First-principles data

| formula | space group | system | functional | result |
|---|---|---|---|---|
| CuAu-I ordered InGaAs2 | - | As on the Ga site, at the defect's most favorable μ limit | r2SCAN+rVV10 with HSE06 band edges | charge-state +2 formation energy (EF at the VB maximum) 0.71 eV; charge-state +1 formation energy (EF at the VB maximum) 0.81 eV; charge-state 0 formation energy (EF at the VB maximum) 1.27 eV; charge-state -1 formation energy (EF at the VB maximum) 2.65 eV |
| CsTa3O6(SeO3)2 | P-3m1 | Cs-site Ba, at the defect's most favorable μ limit | r2SCAN with HSE06 band edges | charge-state +1 formation energy (EF at the VB maximum) -1.98 eV; charge-state 0 formation energy (EF at the VB maximum) 2.15 eV |